r²SCAN+rVV10 predicts that the reaction [C2H3O2]* + MoOCl4 → Cl* + [C2H3O2]MoOCl3* at a full inhibitor layer of acetic acid (bound by AcOH + OH* → C2H3O2* + H2O; 5.4 per nm²), less one molecule per cell, on amorphous Al2O3 with 7.2 OH per nm² (1.11 nm² cell) (remark: one patch of a glass that a learned potential made; the reference layer relaxed to a lower form; the slab has a lower form) has a reacting Mo-O distance at the transition state of 2.22 Å, a reacting Cl-Al distance at the transition state of 2.59 Å, a reacting Mo-Cl distance at the transition state of 2.54 Å and a reacting O-Al distance at the transition state of 2.28 Å.

r²SCAN+rVV10 predicts that the reaction Mo(CO)6 → Mo(CO)5* + CO at a full inhibitor layer of benzotriazole (bound by benzotriazole + OH* → C6H4N3* + H2O; 2.1 per nm²), less one molecule per cell, on non-crystalline SiO2 with 4.1 surface OH groups per square nanometer (A = 1.45 nm² per cell) (remark: one patch of a glass that a learned potential made; the reference layer relaxed to a lower form; the slab has a lower form) has a reacting Mo-O distance at the transition state of 2.72 Å and a reacting Mo-C distance at the transition state of 2.84 Å.